| formula | space group | case | method | density of states within about 0.4 eV of the Fermi level [states/eV per atom] | spin polarisation near the Fermi level [%] | largest spin moment on one atom [μB] |
|---|---|---|---|---|---|---|
| ordered MnAs0.5P0.5 | Pmc21, No. 26 | 1/1 superlattice | LDA | 0.666 | -34.88 | 1.463 |